Computed values

Ti₅Mo₄ intermetallic [P-3m1] by MS-B86bl → density of states within about 0.2 eV of the Fermi energy 1.130 states/eV per atom
TaMo₃Rh₂Co₂ intermetallic [Fmm2] by r²SCAN → density of states within about 0.2 eV of the Fermi energy 0.706 states/eV per atom
PtP₂O₂ [R-3m] by rSCAN → density of states within about 0.2 eV of the Fermi energy 0.248 states/eV per atom
ordered Sn₀.₅Ge₃.₅C [I-4m2], +0.75% uniaxial strain along [100] by PBEsol (remark: doubtful) → density of states within about 0.2 eV of the Fermi energy 0.165 states/eV per atom
titanium niobium vanadium silicide (Ti₂NbVSi₄) [Pmmm] by WC → density of states within about 0.2 eV of the Fermi energy 0.564 states/eV per atom
Ir4Al5Ge [Cmmm] by LAK → density of states within about 0.2 eV of the Fermi energy 0.465 states/eV per atom
L12 PdCu₃, +2% uniaxial strain along [001], other dimensions held by PBEsol → density of states within about 0.2 eV of the Fermi energy 0.388 states/eV per atom, average Fermi velocity 6.813 10⁵ m/s, strain energy 3.042 meV/atom, longitudinal stress in uniaxial tension (+) or compression (−) 4.268 GPa
Cr₅Ni intermetallic [Cmmm] by PBEsol (remark: doubtful) → density of states within about 0.2 eV of the Fermi energy 1.123 states/eV per atom, spin polarization P close to the Fermi level -6.17 %, largest atomic spin magnetic moment 1.170 μ_B
Mg2Pt2ZnIn [P-4m2], at 8 GPa by WC → density of states within about 0.2 eV of the Fermi energy 0.400 states/eV per atom
V₆NO [R-3], on the lattice of Ti6NO by r2SCAN+rVV10 → density of states within about 0.2 eV of the Fermi energy 1.114 states/eV per atom
Nb3CrN3 [Immm] by r²SCAN → density of states within about 0.2 eV of the Fermi energy 0.437 states/eV per atom, spin polarization P close to the Fermi level 20.84 %, largest atomic spin magnetic moment 2.019 μ_B
WPt₂S₃Se₃ [Cm] by r2SCAN-L → density of states within about 0.2 eV of the Fermi energy 0.419 states/eV per atom